DFT results

Q: What does ωB97M-V/SMD//B3LYP-D4 with no outer waters give for the water-solvated [Cu(CN)(H2O)3] complex (roughly tetrahedral, singlet, ligand bound by 1 C; ligand, in any protonation state: cyanide)?
A: The highest occupied orbital eigenvalue εH is -8.809 eV, the LUMO level (possibly a diffuse orbital) is 0.707 eV, the continuum-model energy of solvation is -129.2 kJ mol⁻¹ and the total dipole moment is 12.92 D.

Q: What does transition-state theory on HSE06-D3(BJ)//r2SCAN+rVV10 with a ωB97M-V cluster correction give for the reaction Ge-H* + TiCl4 → Ge-TiCl3* + HCl (ligand exchange on a hydrogen-ended surface) on Ge(100)-(2×1), with one H on each dimer atom (1.28 nm² cell) (remark: not checked against measurements)?
A: The log10 of the number of barrier crossings per second per free site from the gas at 1 Torr, 100 °C is -10.7, the log10 of the number of barrier crossings per second per free site from the gas at 1 Torr, 200 °C is -8.1, the log10 of the number of barrier crossings per second per free site from the gas at 1 Torr, 300 °C is -6.3, the log10 of the number of barrier crossings per second per free site from the gas at 1 Torr, 400 °C is -5.1, the log₁₀ of the first-order rate constant for reaction from the adsorbed state, in s⁻¹, at 100 °C is -6.8 and the log₁₀ of the first-order rate constant for reaction from the adsorbed state, in s⁻¹, at 200 °C is -2.7.

Task: estimate the RPBE//rev-vdW-DF2 result for the reaction Co(CH3CH(CH2)NC(CH3)NCH(CH3)CH3)(iPr-amd)* → Co(iPr-amd)* + CH3CH(CH2)NC(CH3)NCH(CH3)CH3* on Co(0001) (iPr-amd: N,N'-diisopropylacetamidinate) (remark: the barrier may be far too high, as the path may not begin at the reactant's lowest pose; no saddle was found on the path).
Answer: barrier along the proposed path, relative to the adsorbed reactant 1.14 eV

Q: What does rev-vdW-DF2 give for the loss of one H atom from adsorbed SiHCl2 to the Cu(111) surface, leaving SiCl2* and H* (remark: this method missed its lab check)?
A: The reaction barrier measured from the adsorbed reactant is 0.23 eV.